Calculations on a Sb substitutional on Ta in B-tantalum pentoxide [C2/c, No. 15] with HSE06 yield a minimum Sb–O interatomic distance in charge state -2 of 1.97 Å and a Sb off-site displacement, q = -2 of 0.15 Å.

Calculations on the gas-phase reaction SiI2 → SiI + I with r2SCAN-D4//PBE0-D3(BJ) yield a bond dissociation enthalpy (BDE) at 298 K of 270.0 kJ mol⁻¹.